Simulation summary

Within r²SCAN, Ge2Nb3 (space group P4/mbm) is found to have a ρ (I ∥ a) at 300 K of 51 uOhm cm and a ρ (I ∥ c) at 300 K of 130 uOhm cm.

Within r²SCAN, Co2HfSi2 (space group I4/mmm) is found to have a ρ (I ∥ a) at 300 K of 18 uOhm cm and a ρ (I ∥ c) at 300 K of 7.5 uOhm cm.

TaW3 (space group Immm) was studied in PBEsol+SOC, where its ρ (I ∥ a) at 300 K equals 4.3 uOhm cm, its electrical resistivity along the b axis at 300 K equals 4.4 uOhm cm and its ρ (I ∥ c) at 300 K equals 4.8 uOhm cm.

Within r²SCAN, InPt2Y2 (space group P4/mbm) is found to have a ρ (I ∥ a) at 300 K of 34 uOhm cm and a ρ (I ∥ c) at 300 K of 34 uOhm cm.